Crystal & Space group & Method & Result \\
\hline
ZrNb4Mn5 & P4/mmm & r2SCAN meta-GGA & (ρλ)_max (worst transport axis) 54.2 ×10⁻¹⁶ Ω m²; degree of transport spin polarisation -6 % \\
Sr2Ni4GeP3 & P4mm, no. 99 & r2SCAN meta-GGA & nearest-neighbour bond length d(Ni–P) 2.22 Å; nearest-neighbour bond length d(Ni–Ge) 2.33 Å; nearest-neighbour bond length d(Sr–P) 3.17 Å \\